cubic Cl6 Rb1 V1 (space group F-43m), same cell size and shape as KVCl6
functional: HSE12
calculated bandgap: 2.39 eV